Ga vacancy close to the interface between an amorphous SiO2 layer and the amorphous InGaZnO4 beneath it, depth in a-InGaZnO4 = 2.6 Å, relative to interface 1; HISS (remark: one site in one model; the defect moves or rebonds away from this site; includes a wider rearrangement of the stack; the same calculation in HSE06 missed its lab check); (+2/-1) charge transition level above the a-InGaZnO4 VBM 1.47 eV